Calculated properties

| Formula | Symmetry | Case | Functional | DOS within ~0.4 eV of EF [states/eV per atom] |
|---|---|---|---|---|
| Ba2SrPd4Sn3 | P-4m2 | neutral Sn vacancy (5-fold site), 30-atom cell | DFT (r2SCAN) | 0.560 |
| NbRu₄CuAl₄ | Amm2 | neutral Al vacancy (next to 2 Cu and 6 Ru), 40-atom simulation cell | HSEsol | 0.218 |
| HfSb₂ | P4/nmm | Zr-for-Hf substitution, 1 in every 8 substituted | hybrid DFT (HSE06) | 0.280 |
| SrCu₃Si₂ | P6₃/mmc | - | DFT (r2SCAN) | 0.362 |